Within DFT-r2SCAN, Y3ZrN4 (Cmmm) is found to have a bulk elastic modulus of 193 GPa. ScNb3Mn8 (Cm) was studied in DFT-r2SCAN, where its bulk elastic modulus equals 93 GPa. Within DFT-r2SCAN, Ta6NbPt (Amm2) is found to have a bulk elastic modulus of 212 GPa. Sc5AgAu4 (P4/mmm) was studied in DFT-r2SCAN, where its bulk elastic modulus equals 110 GPa.